{"compound": "Ga₂Tl₂SeTe₃", "space_group": "Fmm2", "method": "GGA-PBEsol", "atomic volume [Å^3/atom]": 28}
{"compound": "In4Ga2P3As3", "space_group": "Cm", "system": "-1% uniaxial strain along [001]", "method": "PBE0@PBE", "calculated minimum direct band gap [eV]": 1.453}
{"compound": "Fe₂₂WB₆", "space_group": "F4̄3m", "method": "GGA-PBE", "atomic volume [Å^3/atom]": 10}
{"compound": "PbO (lead(II) oxide)", "space_group": "Pmn2₁", "system": "keeping the SnO lattice", "method": "rev-vdW-DF2", "lowest zone-center optical phonon frequency (negative if imaginary) [1/cm]": 61.63}